Within HSE06, As substituting for S in Cu$_2$CdGeS$_2$Te$_2$ (space group Fmm2, no. 42) (1 out of 8) is found to have a theoretical widest gap near the Fermi level of 0.715 eV and a theoretical gap between filled and empty levels of 0.000 eV. Nb2V3Rh (space group P63/mmc) was studied in PBEsol, where its bulk modulus equals 219 GPa. Within MACE-MPA-0 (machine-learned potential), Pt$_3$Ni$_5$ (space group R3m, no. 160) (remark: without LO-TO splitting) is found to have a highest zone-center phonon of 266 cm-1. Within HISS, Ni$_2$Cu$_3$Al$_2$In$_3$ (space group Cm, no. 8) is found to have a density of states within about 0.4 eV of the Fermi level of 0.227 states/eV per atom. Within Stillinger-Weber (force field), HgZnSeTe (space group P3m1, no. 156) is found to have a bulk modulus of 53 GPa. Ru$_4$Rh$_5$ (space group I4/mmm, no. 139) was studied in SOGGA, where its density of states within about 0.4 eV of the Fermi level equals 1.017 states/eV per atom. The (10-10) surface of Zr2CoGa3 (space group P63/mmc) (9.0 Å film) was studied in r²SCAN, where its density of states within about 0.2 eV of the Fermi level equals 0.862 states/eV per atom. Within PBEsol, ScPtGe(001) (space group Pnma, no. 62) (11.1 Å thick) (remark: doubtful) is found to have a density of states within about 0.2 eV of the Fermi level of 0.512 states/eV per atom. A (10-10)-oriented film of Sc$_3$NiAl$_3$Si$_2$ (approximately 11 Å thick, indexed in the ordered unit cell, with Ti on the outermost Sc sites) was studied in PBEsol, where its theoretical band gap equals 0.00 eV. Within PBEsol, CaMg2Co9 (space group C2/m) is found to have a lattice constant a of 8.357 Å, a lattice constant b of 4.825 Å and a lattice constant c of 8.222 Å. Si substituting for C (site 2 of 2) in C$_3$N (space group Cmmm, no. 65) (1 out of 24) was studied in LDA (remark: doubtful: it includes the strain energy of another functional's geometry), where its substitution energy equals 3.94 eV. Se substituting for N (site 4 of 6) in SrMoN$_3$ (space group P1, no. 1) (1 out of 18) was studied in HSE06, where its theoretical widest gap near the Fermi level equals 0.559 eV and its theoretical gap between filled and empty levels equals 0.000 eV.